cubic CoSi$_2$ (space group Fm$\bar{3}$m), fluorine diffusing interstitially by PBEsol on rescaled r2SCAN geometries (remark: not checked against measurements; reaching this path from the most stable site may cost more) => migration barrier for diffusion in three dimensions (without zero-point energy) 1.42 eV, migration barrier for diffusion in three dimensions (with zero-point energy from r2SCAN) 1.41 eV
cubic AlMo$_3$ (space group Pm$\bar{3}$n), phosphorus diffusing interstitially by RPBE on rescaled r2SCAN geometries (remark: not checked against measurements) => migration barrier for diffusion in three dimensions (without zero-point energy) 0.22 eV, migration barrier for diffusion in three dimensions (with zero-point energy from r2SCAN) 0.20 eV